DFT results

Mg6AgGa (I4/mmm) | r2SCAN | hyperbolic bandwidth 0.00 eV | mean imaginary part of the interband dielectric function from 800 to 2500 nm 62
Y2Ni4AlGe3 (P-4m2) | r2SCAN | hyperbolic bandwidth 0.00 eV | mean imaginary part of the interband dielectric function from 800 to 2500 nm 30
La2RhAuGa (P2_1/m) | r2SCAN | hyperbolic bandwidth 0.00 eV | mean imaginary part of the interband dielectric function from 800 to 2500 nm 39
SrAu4 (C2/m) | r2SCAN | hyperbolic bandwidth 0.00 eV | mean imaginary part of the interband dielectric function from 800 to 2500 nm 23
ScZnIn2 (Cmcm) | r2SCAN | hyperbolic bandwidth 0.00 eV | mean imaginary part of the interband dielectric function from 800 to 2500 nm 45
Cu5Sn (C2) | r2SCAN | hyperbolic bandwidth 0.00 eV | mean imaginary part of the interband dielectric function from 800 to 2500 nm 44
Y3Au4In2 (Amm2) | r2SCAN | hyperbolic bandwidth 0.00 eV | mean imaginary part of the interband dielectric function from 800 to 2500 nm 29
LaCu10Ag (Pmmm) | r2SCAN | hyperbolic bandwidth 0.00 eV | mean imaginary part of the interband dielectric function from 800 to 2500 nm 54
Mg6In5Ga (Cmmm) | r2SCAN | hyperbolic bandwidth 0.09 eV | mean imaginary part of the interband dielectric function from 800 to 2500 nm 19
CaAu2Ga6 (P4/mmm) | r2SCAN | hyperbolic bandwidth 0.00 eV | mean imaginary part of the interband dielectric function from 800 to 2500 nm 65
Ni7GeSi2 (I4/mmm) | r2SCAN | hyperbolic bandwidth 0.00 eV | mean imaginary part of the interband dielectric function from 800 to 2500 nm 43
Y2CuAl3 (P3m1) | r2SCAN | hyperbolic bandwidth 0.00 eV | mean imaginary part of the interband dielectric function from 800 to 2500 nm 33
Ca2In5Sn (Pbam) | r2SCAN | hyperbolic bandwidth 0.00 eV | mean imaginary part of the interband dielectric function from 800 to 2500 nm 48
NiPd4AlP (P4/mmm) | r2SCAN | hyperbolic bandwidth 0.00 eV | mean imaginary part of the interband dielectric function from 800 to 2500 nm 49
La2Cu3Au2 (C2/m) | r2SCAN | hyperbolic bandwidth 0.00 eV | mean imaginary part of the interband dielectric function from 800 to 2500 nm 44
SrMg6In6 (Immm) | r2SCAN | hyperbolic bandwidth 0.00 eV | mean imaginary part of the interband dielectric function from 800 to 2500 nm 65